Simulation summary

We ran r2SCAN on ScAgGe [P-62m] (face: (2 0 1)) and found that its γ_(201) for the most stable termination is 1.27 J/m^2.